Q: What does PBEsol give for the anti-NiAs-type NNb(10-10) surface (5.1 Å thick film)?
A: The mean nearest-neighbour distance is 2.116 Å, the distance between the top and bottom atomic planes of the slab is 3.785 Å and the minimum atomic pair distance r$_{min}$ is 2.101 Å.

Task: estimate the PBEsol result for the rock-salt MnO(001) surface (10.8 Å thick film) (remark: not the ground state).
Answer: mean nearest-neighbour distance 2.170 Å, distance between the top and bottom atomic planes of the slab 8.931 Å and minimum atomic pair distance r$_{min}$ 2.170 Å

Q: What does r2SCAN give for the (010) surface of GaAlAsP (Cm) (17.7 Å film)?
A: The mean nearest-neighbour distance is 2.375 Å, the distance between the top and bottom atomic planes of the slab is 16.34 Å and the minimum atomic pair distance r$_{min}$ is 2.315 Å.

Q: What does PBE give for the (10-11) surface of CaZn2As2 (P-3m1) (6.4 Å film)?
A: The mean nearest-neighbour distance is 2.546 Å, the distance between the top and bottom atomic planes of the slab is 6.264 Å and the minimum atomic pair distance r$_{min}$ is 2.418 Å.

Q: What does PBE+D3(BJ) give for a sheet of SrZrTe6 (Amm2) (1 layer)?
A: The mean nearest-neighbour distance is 3.070 Å, the z$_{max}$ − z$_{min}$ of the atomic positions is 9.167 Å and the unit cell dimension a is 4.304 Å.

Task: estimate the PBEsol result for the 2H-SZn(10-10) surface (6.6 Å thick film).
Answer: mean nearest-neighbour distance 2.243 Å, distance between the top and bottom atomic planes of the slab 4.744 Å and minimum atomic pair distance r$_{min}$ 2.205 Å

Task: estimate the PBEsol result for the (010) surface of W2Si3Ge (Amm2) (6.9 Å film).
Answer: mean nearest-neighbour distance 2.533 Å, distance between the top and bottom atomic planes of the slab 5.059 Å and minimum atomic pair distance r$_{min}$ 2.467 Å

Task: estimate the PBEsol result for the gamma-CuTi(001) surface (11.7 Å thick film).
Answer: mean nearest-neighbour distance 2.555 Å, distance between the top and bottom atomic planes of the slab 9.844 Å and minimum atomic pair distance r$_{min}$ 2.518 Å